At the r2SCAN+U level, Mn4CrO8 [C2/m, monoclinic] shows a modulus of rigidity of 59 GPa and a Young's modulus (Y) of 149 GPa.
According to r2SCAN+rVV10, the (01-12) Tl3AsSe3 surface [R3m, rhombohedral] has a surface formation energy of 0.3 J/m².
According to r2SCAN+rVV10, Ge5O(AsO4)6 [R-3c, rhombohedral] has a formation energy of -1.5 eV per atom.
According to r²SCAN, LiGaAlO2N [Cmc2_1, orthorhombic] has an electron effective mass m* of 0.37 m_0.
At the r2SCAN+rVV10 level, Zn2Be8Se7S3 [P1, triclinic] shows a formation energy of -1.0 eV per atom.
According to r²SCAN, a dilute Cu solute in ZrWC2 [R-3m, rhombohedral] has a solution energy of Cu of 2.14 eV, a ΔH_sol(Cu) at saturation of 2.14 eV, a Cu solute misfit volume ΔV of 9.0 Å³ and an excess of the dissolution enthalpy at saturation over its element-referenced value of 0.00 eV.
According to HSE06, Zn2ZrON2 [P6_3mc, hexagonal] has a magnetic moment per atom of 0.0 Bohr magnetons per atom.
According to r2SCAN+rVV10, CaMgAsI [P-3m1, trigonal] has a magnetic moment per atom of 0.0 Bohr magnetons per atom.
At the r²SCAN level, LaBiAl2O6 [Cmc2_1, orthorhombic] shows a magnetic moment per atom of 0.0 Bohr magnetons per atom.
At the the study of adsorption in HSE06+D4 (starting from r2SCAN's structures) level, the (10-14) MgTi4VC4N2 surface [P-3m1, trigonal] shows a H* adsorption energy ΔE_ads (hybrid DFT, HSE06+D4) of -0.74 eV, a Cl* adsorption energy ΔE_ads (hybrid DFT, HSE06+D4) of -0.78 eV and an E_ads(H) − E_ads(Cl) (HSE06+D4) of 0.04 eV.
At the r2SCAN+rVV10 level, BaIr2P2 [I4/mmm, tetragonal] shows a theoretical density of 9.83 g cm⁻³, a signed distance to the hull of all other phases (positive above) of 22 meV atom⁻¹, a cohesion energy of 5.87 eV per atom and a total DOS at the Fermi energy of 0.48 per eV per atom.
According to r²SCAN, the (001) Ti4V2Ga2Ge4C3 surface [C2, monoclinic] has a workfunction of 4.8 eV.
At the G₀W₀@r2SCAN level, In2Ga2O3(AsO4)2 [P321, trigonal] shows a calculated E_g^G₀W₀ of 3.52 eV.
According to r²SCAN, SrLa2W2ReN9 [P3c1, trigonal] has an α_V/3 at 300 K (r2SCAN, full QHA) of 7.1 ppm/K and a r²SCAN fraction of the positive part of CTE(300 K) compensated by modes with γ_i < 0 of 1 %.
According to HSE06, Ba3SrTi4O12 [I4mm] has a calculated fundamental gap including spin–orbit effects of 3.32 eV.
According to r²SCAN, Nb2Se3S3 [P-1] has a calculated E_gap of 0.4 eV.
According to r²SCAN, Ta7B2C6 [P6_3/mmc, hexagonal] has an atomic volume of 11 Å³ per atom.
At the r²SCAN level, OsRh31Ge16 [Pm, monoclinic] shows a signed distance to the hull of all other phases (positive above) of 24 meV atom⁻¹ and a cohesion energy of 5.42 eV per atom.
At the r²SCAN level, CuB2O4 [I-42d, tetragonal] shows a bulk modulus K of 190 GPa.
According to r2SCANh, MgUHf22O24N16 [Pm, monoclinic] has a formation energy of -2.9 eV per atom.
At the HSE06 level, La2InAsN2 [P6_3mc, hexagonal] shows a magnetic moment per atom of 0.0 Bohr magnetons per atom.
At the r²SCAN level, Ba5Al12SnO24 [P3, trigonal] shows a modulus of rigidity of 40 GPa and a Young's modulus (Y) of 103 GPa.
At the HSE06 level, BaCuInS3 [Pna21] shows a calculated lowest direct bandgap of 2.04 eV and a calculated fundamental gap including spin–orbit effects of 2.03 eV.
At the r²SCAN level, the (041) Co2AlB2 surface [Cmmm, orthorhombic] shows a workfunction of 4.9 eV.